DFT results

| formula | system | method | remark | Fermi level position above the Si₀.₅Ge₀.₅ VBM where the stable charge state changes between 0 and -1 [eV] |
|---|---|---|---|---|
| interstitial H at the interface between SiO₂ and Si₀.₅Ge₀.₅(001) strained to the Si lattice | interface 1, 8.6 Å into the Si₀.₅Ge₀.₅, charge-dependent bonding: 1 Ge + 1 Si (q = +1), 1 Si (q = -1) | TASK | one site in one model; one charge is only metastable; includes a wider rearrangement of the stack; the same calculation in HSE06 missed its lab check | -0.08 |